With HSE06 (relaxed in HSE06) + transition-state theory with r²SCAN prefactors, we obtain for oxygen vacancy in amorphous InGaZnO4 (cooling rate 3 K/ps) (remark: a learned potential made the glass; not checked against measurements) a standard deviation over samples of the activation energy of the defect's diffusivity (charge +2, 100 to 400 °C) of 0.28 eV.